Calculated properties

We ran r²SCAN on HSE06 geometries on a phosphorus dopant on a silicon site neighboring interstitial hydrogen in zinc blende carborundum (3C polytype, charge +1, spin 1/2, about C3v symmetry, nucleus: Si with 4 C at 1.86 to 1.92 Å, 2.66 Å from the atom with the most spin, mean of 3 alike) (remark: this charge is never the stable one) and found that its local spin population from Voronoi analysis is 0.030 electrons.

When substitutional gold neighboring substitutional gallium in diamond cubic elemental silicon (charge +1, spin 1/2, about Cs symmetry, nucleus: Si with 3 Si at 2.34 to 2.37 Å and 1 Ga at 2.39 Å, 6.12 Å from the atom with the most spin) is calculated with r²SCAN on HSE06 geometries, the local spin population from Voronoi analysis is 0.033 electrons.

When a cobalt dopant on a gallium site in cubic gallium monoarsenide (charge -1, spin 3/2, about Td symmetry, nucleus: Ga with 4 As at 2.45 to 2.46 Å, 8.01 Å from the atom with the most spin, mean of 12 alike) is calculated with r²SCAN on HSE06 geometries, the local spin population from Voronoi analysis is 0.003 electrons.

When a carbon dopant on a nitrogen site neighboring a titanium dopant on an aluminum site in w-aluminium nitride (charge +1, spin 1/2, about C3v symmetry, nucleus: Ti with 3 N at 1.92 Å and 1 C at 1.97 Å, part of the defect, 1.97 Å from the atom with the most spin) is calculated with DD-PBE0 on HSE06 geometries, the local spin population from Voronoi analysis is 0.208 electrons.

When a vacancy of Ge next to interstitial F in diamond-cubic Ge (Fd-3m) (at the measured lattice, charge 0, spin 1/2, about Cs symmetry, nucleus: Ge with 4 Ge at 2.45 Å, 6.15 Å from the atom with the most spin) is calculated with r²SCAN on HSE06 geometries (remark: sensitive to the k-mesh), the local spin population from Voronoi analysis is 0.025 electrons.

When an yttrium dopant on a lanthanum site neighboring an yttrium dopant on a lanthanum site in hexagonal lanthanum sesquioxide (P-3m1, no. 164) (charge +1, spin 1/2, about Cs symmetry, nucleus: Y with 7 O at 2.22 to 2.89 Å, part of the defect, 2.56 Å from the atom with the most spin, mean of 2 alike) is calculated with r²SCAN on HSE06 geometries, the local spin population from Voronoi analysis is -0.010 electrons.

We ran PBEsol on HSE06 geometries on a silicon dopant on a hafnium site neighboring an yttrium dopant on a hafnium site in monoclinic hafnium(IV) oxide (charge 0, spin 1/2, about C1 symmetry, nucleus: Hf with 7 O at 2.05 to 2.23 Å, 2.16 Å from the atom with the most spin) (remark: a lower, rearranged state exists) and found that its local spin population from Voronoi analysis is -0.003 electrons.

When a calcium dopant on a gallium site neighboring a manganese dopant on a gallium site in wurtzite gallium mononitride (P63mc, no. 186) (charge 0, spin 3/2, about Cs symmetry, nucleus: Ga with 4 N at 1.92 to 1.97 Å, 3.23 Å from the atom with the most spin, mean of 2 alike) is calculated with DD-PBE0 on HSE06 geometries, the local spin population from Voronoi analysis is 0.013 electrons.

When a zirconium dopant on a silicon site neighboring a zirconium dopant on a silicon site in α-quartz silicon(IV) oxide (charge +1, spin 1/2, about C1 symmetry, nucleus: Si with 4 O at 1.60 to 1.62 Å, 3.26 Å from the atom with the most spin) is calculated with DD-PBE0 on HSE06 geometries, the local spin population from Voronoi analysis is 0.000 electrons.

We ran HSE06 on a zinc dopant on a gallium site neighboring interstitial hydrogen in zinc blende gallium monophosphide (charge -1, spin 1/2, about Cs symmetry, nucleus: Ga with 4 P at 2.34 to 2.37 Å and 1 H at 2.54 Å, 3.85 Å from the atom with the most spin, mean of 2 alike) (remark: this charge is never the stable one) and found that its local spin population from Voronoi analysis is 0.020 electrons, its local s-channel spin population (PAW-sphere projection) is 0.012 electrons, its local p-channel spin population (PAW-sphere projection) is 0.008 electrons and its integrated d spin density inside the atomic PAW sphere is 0.002 electrons.

When substitutional cobalt in cubic diamond (carbon) (charge 0, spin 1/2, about C2v symmetry, nucleus: C with 4 C at 1.53 to 1.55 Å, 3.84 Å from the atom with the most spin, mean of 4 alike) is calculated with r²SCAN on HSE06 geometries, the local spin population from Voronoi analysis is 0.008 electrons.

We ran r²SCAN on HSE06 geometries on a bismuth dopant on a silicon site in β-trisilicon tetranitride (charge -2, spin 1/2, about Cs symmetry, nucleus: Bi with 4 N at 2.17 to 2.55 Å, part of the defect and with the most spin) and found that its local spin population from Voronoi analysis is 0.491 electrons.

We ran PBEsol on HSE06 geometries on Ti on Zr's site next to a vacancy of O in monoclinic ZrO2 (P21/c) (charge +1, spin 1/2, on the O site with 3 Zr at a mean 2.09 Å, about C1 symmetry, nucleus: Ti with 6 O at 1.95 to 2.33 Å, part of the defect and with the most spin) and found that its local spin population from Voronoi analysis is 0.726 electrons.

When a nitrogen dopant on an oxygen site neighboring a zinc dopant on a tin site in tetragonal rutile tin(IV) oxide (charge +2, spin 1/2, about C1 symmetry, nucleus: Sn with 6 O at 2.02 to 2.14 Å, 3.18 Å from the atom with the most spin) is calculated with PBEsol on HSE06 geometries, the local spin population from Voronoi analysis is 0.001 electrons.

When a sodium dopant on an indium site in zinc blende indium monophosphide (F-43m, no. 216) (charge -1, spin 1/2, about C3v symmetry, nucleus: In with 4 P at 2.55 to 2.56 Å, 4.52 Å from the atom with the most spin, mean of 3 alike) is calculated with HSE06, the local spin population from Voronoi analysis is -0.002 electrons, the local s-channel spin population (PAW-sphere projection) is -0.001 electrons, the local p-channel spin population (PAW-sphere projection) is -0.002 electrons and the integrated d spin density inside the atomic PAW sphere is 0.001 electrons.

When a nickel dopant on a silicon site in zinc blende SiGe (an ordered alloy, charge -2, spin 1, about C3v symmetry, nucleus: Ge with 4 Si at 2.40 to 2.41 Å, 6.05 Å from the atom with the most spin, mean of 6 alike) is calculated with PBEsol on HSE06 geometries (remark: not a gapped ground state in this method), the local spin population from Voronoi analysis is 0.025 electrons.

When Cl on O's site next to Ge on Al's site in alpha-Al2O3 (R-3c) (charge +1, spin 1/2, about C1 symmetry, nucleus: O with 3 Al at 1.85 to 2.01 Å and 1 Ge at 2.18 Å, 2.18 Å from the atom with the most spin) is calculated with r²SCAN on HSE06 geometries (remark: this charge is never the stable one), the local spin population from Voronoi analysis is 0.073 electrons.

When a lanthanum dopant on a hafnium site in zircon-type hafnium(IV) silicate (charge +1, spin 1, about C1 symmetry, nucleus: O with 1 Si at 1.66 Å and 2 Hf at 2.19 to 2.29 Å, 2.25 Å from the atom with the most spin) is calculated with r²SCAN on HSE06 geometries (remark: the defect's images may have set the spin's place), the local spin population from Voronoi analysis is 0.332 electrons.

We ran PBEsol on HSE06 geometries on Ni on Si's site in Si2N2O (Cmc21) (charge +1, spin 5/2, about C1 symmetry, nucleus: Si with 1 O at 1.61 Å and 3 N at 1.71 to 1.76 Å, 3.12 Å from the atom with the most spin) and found that its local spin population from Voronoi analysis is 0.012 electrons.

When Hf on Y's site next to Zr on Y's site in cubic Y2O3 (Ia-3) (charge +1, spin 1/2, on the Y site with 6 O at a mean 2.28 Å and the Y site with 6 O at a mean 2.28 Å, about C1 symmetry, nucleus: Zr with 6 O at 2.11 to 2.26 Å, part of the defect and with the most spin) is calculated with PBEsol on HSE06 geometries, the local spin population from Voronoi analysis is 0.259 electrons.